Simulation summary

- Gd2MnAu2 in Immm: DFT-r2SCAN net magnetic moment μ 2.28 Bohr magnetons per atom
- cesium manganese fluoride Cs3MnF5 in No. 123: r2SCAN+U net magnetic moment μ 0.00 Bohr magnetons per atom
- sodium manganese fluoride NaMnF4 in No. 14: r2SCAN+U+rVV10 (remark: the magnetic order is undecided) net magnetic moment μ 0.67 Bohr magnetons per atom
- europium iridium germanide EuIr4Ge2 in No. 65: DFT-r2SCAN net magnetic moment μ 0.96 Bohr magnetons per atom
- barium nickel fluoride BaNiF6 in No. 166: r2SCAN+U net magnetic moment μ 0.00 Bohr magnetons per atom
- (SOCl2)(PO2Cl3) in No. 1: r2SCAN+rVV10 net magnetic moment μ 0.00 Bohr magnetons per atom
- rhenium chloride ReCl5 in No. 15: r2SCAN+rVV10 net magnetic moment μ 0.00 Bohr magnetons per atom
- TiMnRh2 in P4/mmm: DFT-r2SCAN net magnetic moment μ 1.22 Bohr magnetons per atom
- Bi4O5Se in No. 13: r2SCAN+D4 net magnetic moment μ 0.00 Bohr magnetons per atom
- Na3WCl6 in P21/c: r2SCAN+rVV10 net magnetic moment μ 0.00 Bohr magnetons per atom
- MnFeCo intermetallic in No. 62: DFT-PBE net magnetic moment μ 2.19 Bohr magnetons per atom
- nickel zinc gallium antimonide Ni2ZnGa2Sb in No. 164: DFT-PBE net magnetic moment μ 0.00 Bohr magnetons per atom
- francium rubidium gallium fluoride FrRbGaF5 in No. 47: DFT-r2SCAN net magnetic moment μ 0.00 Bohr magnetons per atom
- potassium lithium magnesium hydride KLiMg2H6 in No. 149: DFT-HSE06 net magnetic moment μ 0.00 Bohr magnetons per atom
- cubic CoO in No. 225: DFT-HSE06 net magnetic moment μ 0.00 Bohr magnetons per atom
- titanium nickel boride TiNi2B2 in No. 139: DFT-r2SCAN net magnetic moment μ 0.00 Bohr magnetons per atom
- delafossite LaCuO2: DFT-PBE net magnetic moment μ 0.00 Bohr magnetons per atom
- magnesium osmium phosphide MgOs2P2 in No. 139: DFT-r2SCAN net magnetic moment μ 0.00 Bohr magnetons per atom
- cesium vanadium tin antimonide CsV3Sn4Sb in No. 191: DFT-r2SCAN net magnetic moment μ 0.00 Bohr magnetons per atom
- lithium chromium fluoride LiCrF4 in No. 13: r2SCAN+U net magnetic moment μ 0.50 Bohr magnetons per atom
- Sr3N2(CN2)2 in No. 2: r2SCANh net magnetic moment μ 0.00 Bohr magnetons per atom
- orthorhombic Cu2GeSe3: r2SCAN+rVV10 net magnetic moment μ 0.00 Bohr magnetons per atom
- nickel platinum fluoride NiPtF6 in No. 163: DFT-PBE net magnetic moment μ 0.00 Bohr magnetons per atom [observed: NiPtF6 (phase not stated): saturation moment per atom = 0.138 μB (4.2 K)]
- lanthanum magnesium aluminum silicide La8Mg3Al2Si7 in No. 6: r2SCAN+rVV10 net magnetic moment μ 0.00 Bohr magnetons per atom